Calculated properties

## surface-hydroxylated m-HfO2(001) (7.6 OH_br/nm²), F atom (bonded to Xe, and to Hf of the surface) of intact adsorbed XeF2, surface concentration Γ = 0.95 nm⁻²
PBEsol ΔSCF on r²SCAN+rVV10 geometries results
remark: its lab check passed, but had no case like this; at best metastable, as a reacted form is lower; less sure, as electrons probably drifted into a level that the hole pulls down
F 1s BE (vs. E_vac of the adsorbate-free surface, one-point calibration to experiment): 690.58 eV